Computed values

* orthorhombic Y3MnO6 (yttrium manganese oxide) (Cmc21, no. 36): hybrid DFT (HSE06) largest absolute integrated magnetization in any Mn atomic sphere 3.19 μB